Computed values

amorphous SiO2 with 4.1 OH/nm², band of the symmetric C-H stretch of CH3 bonded to N (2 modes per cell) at the reacting site before the step O-H* + (O)2Hf(C5H5)(NMe2)* → (O)3Hf(C5H5)* + HNMe2 (earlier: HfCp(NMe2)3 binds at O-H and loses NMe2 as HNMe2, then the grafted group loses NMe2 as HNMe2 to another O-H), cell area 1.5 nm² by r2SCAN+rVV10 (remark: such values missed their lab check in r2SCAN+rVV10; one small patch, and a learned potential made the glass) → intensity-weighted band centre (harmonic) 2955 1/cm, anharmonic wavenumber estimated from a Morse potential 2823 1/cm, harmonic freq. (deuterated, H → D) 2122 1/cm
β-Si3N4(0001) with NH2 and NH coverages of 6.0 and 6.0 nm⁻², etch step (*N)2Si(OH)2 + H2O(g) + H2O(g) → (*N)Si(OH)3 + *NH + H2O(g) (H2O breaking the Si-N back bond, with a second H2O as the proton's relay; once the site has reacted with 1 H2O; the site also has a dative bond to *NH2), 1.50 nm² surface cell by r2SCAN+rVV10 (remark: this method missed its lab check on barriers; a higher saddle may lie on the way; a lower path may exist; includes the relief of any strain from the step before; other bonds change too) → E_TS − E_intermediate 2.11 eV, transition state energy E_TS referenced to the free reactants 0.78 eV, reverse activation barrier with respect to the adsorbed final state 2.74 eV